vdW-DF-cx gives Ba4AlFeNb2O12 [Amm2] (+1.5% uniaxial strain along [010]) a magnetic moment of 0.25 μ_B/atom. r2SCAN meta-GGA gives InGa$_2$P$_2$As [Imm2, no. 44] a calculated electronic band gap of 0.91 eV. WC gives a two-dimensional (2D) nanosheet of SnSiCS (remark: doubtful) a conduction band minimum below the vacuum level of 3.59 eV. DFT-LDA predicts that VPtTe$_4$ [P2/m, no. 10] (-2.4% uniaxial strain along [100]) has a magnetic moment of 0.25 μ_B/atom. HSE06@PBE gives CdGa2S4 [Fd-3m] a calculated electronic band gap of 2.34 eV. In the lab, CdGa2S4 (I-4) shows a band gap of 3.44 eV (298 K, direct; nature of gap disputed, absorption). r2SCAN meta-GGA predicts that TiRuO4 [P-421m] (+1% biaxial strain in the (100) plane) has a unit-cell edge length c of 5.973 Å, a mass per unit volume of 5.593 g/cm3, a ⟨d$_{NN}$⟩ of 1.933 Å, a shortest center-to-vertex distance in the Ru coordination polyhedron of 1.936 Å, a distance from ruthenium to the furthest atom in its first coordination sphere of 2.028 Å and an ε$_⊥$ (normal to the (100) plane) of -1.427 %. DFT (PBE) predicts that B2 ZrRu (remark: doubtful) has an average Fermi velocity of 6.368 10⁵ m/s. DFT (PBE) predicts that FeCoPtNi$_5$ [P4/mmm, no. 123] (-2.4% uniaxial strain along [110]) has a lattice parameter a of 3.558 Å, a unit-cell edge length c of 7.298 Å, a mass per unit volume of 10.84 g/cm3, a ⟨d$_{NN}$⟩ of 2.486 Å, a shortest center-to-vertex distance in the Ni coordination polyhedron of 2.486 Å and a distance from nickel to the furthest atom in its first coordination sphere of 2.596 Å. DFT (PBEsol) predicts that Mn3GaN [P4/mmm] (on the lattice of Mn3NiN) has a magnetic moment of 0.00 μ_B/atom. r2SCAN meta-GGA gives Li$_6$Ti$_2$CrF$_{18}$ [P$\bar{3}$m1, no. 164] a largest local magnetic moment (spin contribution) of 1.960 μB. GW (G₀W₀@PBE) gives Sc$_2$AlN$_3$ [I$\bar{4}$m2, no. 119] a calculated direct band gap of 3.505 eV. DFT (PBE) gives a 2D form of Pt3TeSSe4 (+0.8% uniaxial strain along a shortest lattice vector) (remark: doubtful) a conduction band minimum below the vacuum level of 4.61 eV. DFT (PBE) gives ordered KAgSe$_{0.5}$Te$_{0.5}$ [P4mm, no. 99] a min. optical phonon freq. at Γ (imag. as negative) of 11.25 cm^-1. DFT (PBE) predicts that ordered Zn$_{1.5}$Mg$_{1.5}$N$_2$ [P2/m, no. 10] has a harmonic average of the effective mass of holes over crystal directions of 0.356 m0, a shear modulus (VRH average) of 40.39 GPa, an E$_{Hill}$ of 106.8 GPa, a Poisson's ratio (Voigt–Reuss–Hill average) of 0.323 and an isotropic aggregate V$_P$ of 5.958 km/s. r2SCAN meta-GGA predicts that ordered MnGa$_{0.5}$Al$_{0.5}$Pb [P4mm, no. 99] (on the lattice of Mn2GaAlSn2) has a mean density of states in a window of roughly ±0.2 eV centred on E$_F$ of 0.516 states/eV per atom, a spin polarization P close to the Fermi level of -32.61 % and a largest local magnetic moment (spin contribution) of 3.463 μB. Stillinger-Weber (force field) predicts that Cd$_4$Zn$_2$S$_3$Se$_3$ [P3m1, no. 156] (+1.5% shear strain between [11-20] and [0001]) has an elastic strain energy of 0.545 meV atom⁻¹ and a tangential stress of 0.479 GPa.